* Sc3Cu (space group Immm), (010) surface, 7.1 Å film: HSE06 calculated band gap 0.00 eV
* Sc6FeZn5 (space group No. 71): PBEsol elastic Debye temperature θD 384.2 K
* RbKCd2As2 (space group P-3m1): r2SCAN+SOC (remark: doubtful: the gap is so narrow that the bands may be crossed or inverted) calculated lowest direct bandgap 0.060 eV
* CuGeO3, neutral missing O atom (site 2 of 3) in a sheet, cell size N_atoms = 30: r2SCAN+rVV10 (remark: not the ground state; doubtful) EA 5.98 eV
* K2Mg2AsBi (space group No. 99), Ca on the Mg site, 1/8 substitution: r2SCAN+rVV10 calculated largest energy gap near the Fermi level 1.164 eV, calculated energy of the lowest unoccupied state relative to the highest occupied state 1.164 eV
* ZrS2Br2 (space group No. 12): HISS calculated lowest direct bandgap 2.795 eV
* In4Ga4Se7Te (space group No. 1), neutral Te antisite on the In site (site 4 of 4), 32-atom cell, chemical potentials of the pure elements: MS-PBEl (remark: doubtful: it includes the strain energy of another functional's geometry) E_f 2.22 eV
* TaSnPtS6 (space group No. 8), freestanding sheet, 2-layer: r2SCAN+rVV10 E_vac − EF 5.35 eV
* Pd23SiIn8 (space group No. 119): optB88-vdW density of states within about 0.4 eV of the Fermi energy 0.433 states/eV per atom
* Li2UBr6 (space group No. 163), freestanding sheet, layer count 1: rVV10+SOC (remark: not the ground state) EA 5.35 eV
* WMoO6 (space group No. 6): r2SCAN+rVV10 unit cell dimension a 3.832 Å, b lattice parameter 3.721 Å, lattice constant c 7.078 Å, mass per unit volume 6.366 g/cm³, average nearest-neighbour interatomic distance 1.776 Å, interaxial angle β in the conventional cell 103.8 deg
* TiCu2 (space group No. 194), Fe on the Cu site (site 1 of 2), 1/24 substitution: BEEF-vdW density of states within about 0.4 eV of the Fermi energy 1.031 states/eV per atom, spin polarisation of the electronic states near the Fermi level 21.10 %, net spin magnetization integrated over the cell 19.58 μ_B, largest single-site spin moment (m_max) 1.760 μ_B